DFT results

DFT-HSE06 gives an O vacancy with added H near the interface of amorphous SiO2 on amorphous InGaZnO4 (model 2) (1.8 Å into the amorphous SiO2 from interface 2) (remark: one site in one model; the passivant doesn't stay bonded at the defect; includes a wider rearrangement of the stack; its depth differs with its charge; this method missed its lab check) a transition level above valence band of amorphous InGaZnO4 (+3/+1) of 2.06 eV.
HISS gives an O vacancy with added S near the interface of amorphous Al2O3 on amorphous InGaZnO4 (0.7 Å into the amorphous InGaZnO4 from interface 2) (remark: one site in one model; includes a wider rearrangement of the stack; an unsure charge correction; the same calculation in HSE06 missed its lab check) a transition level above valence band of amorphous InGaZnO4 (+4/0) of 2.51 eV.